Calculated properties

According to DFT (r2SCAN), fergusonite gadolinium niobate(110) has a ΔE_ads of undissociated CH4 at the r²SCAN level of -0.24 eV.